Calculated properties

Task: estimate the HSE06 hybrid DFT result for hexagonal Hf2CSi [#194] (remark: without LO-TO splitting).
Answer: highest phonon wavenumber at q = 0 (without LO–TO splitting) 599 cm⁻¹

Task: estimate the DFT (PBEsol) result for CaInLaGa [F-43m] (remark: without LO-TO splitting).
Answer: highest phonon wavenumber at q = 0 (without LO–TO splitting) 168 cm⁻¹

Task: estimate the r2SCAN meta-GGA result for rhombohedral Ga7PAs4Sb2 [#160] (remark: without LO-TO splitting).
Answer: highest phonon wavenumber at q = 0 (without LO–TO splitting) 354 cm⁻¹

Task: estimate the r2SCAN meta-GGA result for hexagonal Hf2GeN [#194] ((0001) biaxial strain, ε = -1.2%) (remark: without LO-TO splitting).
Answer: highest phonon wavenumber at q = 0 (without LO–TO splitting) 536 cm⁻¹

Task: estimate the r2SCAN meta-GGA result for orthorhombic BaYAgS3 [#63] (remark: without LO-TO splitting).
Answer: highest phonon wavenumber at q = 0 (without LO–TO splitting) 289 cm⁻¹

Task: estimate the MACE-MPA-0 (machine-learned potential) result for rhombohedral Sc3In3AlN7 [#160] (remark: without LO-TO splitting).
Answer: highest phonon wavenumber at q = 0 (without LO–TO splitting) 599 cm⁻¹

Q: What does rVV10 give for trigonal TiSnPtSe6 [#156] (+3.6% biaxial strain parallel to (0001), zero out-of-plane strain) (remark: without LO-TO splitting)?
A: The highest phonon wavenumber at q = 0 (without LO–TO splitting) is 225 cm⁻¹.

Q: What does PET-MAD-S 1.6+D3(BJ) (machine-learned potential) give for tetragonal ruthenium(VIII) oxide [#121] (P = 1.5 GPa) (remark: without LO-TO splitting)?
A: The highest phonon wavenumber at q = 0 (without LO–TO splitting) is 965 cm⁻¹.

Task: estimate the r2SCAN meta-GGA result for hexagonal YNiAs [#194] (remark: without LO-TO splitting).
Answer: highest phonon wavenumber at q = 0 (without LO–TO splitting) 273 cm⁻¹

Task: estimate the DFT (PBEsol) result for tetragonal CuAl3As2Te2 [#115] (remark: without LO-TO splitting).
Answer: highest phonon wavenumber at q = 0 (without LO–TO splitting) 370 cm⁻¹

Task: estimate the PET-MAD-S 1.6 (machine-learned potential) result for monoclinic Hg3In3As2PSe3 [#8] (remark: without LO-TO splitting).
Answer: highest phonon wavenumber at q = 0 (without LO–TO splitting) 310 cm⁻¹

Task: estimate the r2SCAN meta-GGA result for tetragonal Sc2GaN3 [#139] (P = 3 GPa) (remark: without LO-TO splitting).
Answer: highest phonon wavenumber at q = 0 (without LO–TO splitting) 684 cm⁻¹

Task: estimate the PET-OMAD-S (machine-learned potential) result for rhombohedral ordered In0.375Ga0.625P0.25As0.75 [#160] ([1-100]–[0001] shear strain: +2.4%) (remark: without LO-TO splitting).
Answer: highest phonon wavenumber at q = 0 (without LO–TO splitting) 348 cm⁻¹

Task: estimate the optPBE-vdW result for tetragonal ZrHf2Ru [#99] (remark: without LO-TO splitting).
Answer: highest phonon wavenumber at q = 0 (without LO–TO splitting) 194 cm⁻¹

Task: estimate the r2SCAN meta-GGA result for tetragonal MnRuZn4 [#123] (remark: doubtful: it relaxed to a cell whose proportions differ from the given one's by over 8%; without LO-TO splitting).
Answer: highest phonon wavenumber at q = 0 (without LO–TO splitting) 224 cm⁻¹

Q: What does GAM give for trigonal NiCuBi2 [#164] (remark: without LO-TO splitting)?
A: The highest phonon wavenumber at q = 0 (without LO–TO splitting) is 175 cm⁻¹.

Q: What does DFT (PBEsol) give for tetragonal Pt2CuAl [#123] (remark: without LO-TO splitting)?
A: The highest phonon wavenumber at q = 0 (without LO–TO splitting) is 263 cm⁻¹.

Task: estimate the HSE06 hybrid DFT result for tetragonal BaMgPt2Si [#119] (remark: without LO-TO splitting).
Answer: highest phonon wavenumber at q = 0 (without LO–TO splitting) 298 cm⁻¹

Q: What does r2SCAN+rVV10 give for monoclinic SnZr2Se3Te3 [#8] (remark: without LO-TO splitting)?
A: The highest phonon wavenumber at q = 0 (without LO–TO splitting) is 234 cm⁻¹.

Q: What does DFT-LDA give for tetragonal Al2SiSe [#122] (remark: without LO-TO splitting)?
A: The highest phonon wavenumber at q = 0 (without LO–TO splitting) is 473 cm⁻¹.

Task: estimate the r2SCAN meta-GGA result for tetragonal ordered CdS0.2Te0.8 [#82] ([001]–[110] shear strain: +2.25%) (remark: without LO-TO splitting).
Answer: highest phonon wavenumber at q = 0 (without LO–TO splitting) 252 cm⁻¹

Task: estimate the PET-OMAD-S (machine-learned potential) result for Be3MgTe4 [P-43m] (remark: without LO-TO splitting).
Answer: highest phonon wavenumber at q = 0 (without LO–TO splitting) 485 cm⁻¹

Q: What does PET-OMat-S (machine-learned potential) give for tetragonal Pt4Pd3Si [#139] ([110]–[001] shear strain: +3.38%) (remark: without LO-TO splitting)?
A: The highest phonon wavenumber at q = 0 (without LO–TO splitting) is 244 cm⁻¹.

Q: What does PET-OMat-S (machine-learned potential) give for stannite Cu2HgSnS4 ([110] axis strained by +2%, remaining dimensions unchanged) (remark: without LO-TO splitting)?
A: The highest phonon wavenumber at q = 0 (without LO–TO splitting) is 311 cm⁻¹.

Task: estimate the DFT (PBEsol) result for orthorhombic InGaAlSb3 [#20] (remark: without LO-TO splitting).
Answer: highest phonon wavenumber at q = 0 (without LO–TO splitting) 313 cm⁻¹

Task: estimate the HSE06 hybrid DFT result for trigonal Sc3Zn2Ga [#164] (remark: without LO-TO splitting).
Answer: highest phonon wavenumber at q = 0 (without LO–TO splitting) 235 cm⁻¹

Task: estimate the r2SCAN meta-GGA result for Cs2TlInCl4 [P2/m] (remark: without LO-TO splitting).
Answer: highest phonon wavenumber at q = 0 (without LO–TO splitting) 142 cm⁻¹

Q: What does vdW-DF2 give for cubic Li6SbO5I [#216] (remark: without LO-TO splitting)?
A: The highest phonon wavenumber at q = 0 (without LO–TO splitting) is 675 cm⁻¹.

Task: estimate the HSE06 hybrid DFT result for trigonal Zn6S3Se2Te [#156] ((0001) biaxial strain, ε = +1.5%) (remark: without LO-TO splitting).
Answer: highest phonon wavenumber at q = 0 (without LO–TO splitting) 326 cm⁻¹

Q: What does DFT (PBEsol) give for 2H-barium nickel trioxide ((10-10) biaxial strain, ε = -0.75%) (remark: without LO-TO splitting)?
A: The highest phonon wavenumber at q = 0 (without LO–TO splitting) is 651 cm⁻¹.

Task: estimate the SevenNet-l3i5 (machine-learned potential) result for VRu3 [P63/mmc] (remark: without LO-TO splitting).
Answer: highest phonon wavenumber at q = 0 (without LO–TO splitting) 234 cm⁻¹

Task: estimate the HSE06 hybrid DFT result for Sc2TeS [R-3m] (remark: without LO-TO splitting).
Answer: highest phonon wavenumber at q = 0 (without LO–TO splitting) 345 cm⁻¹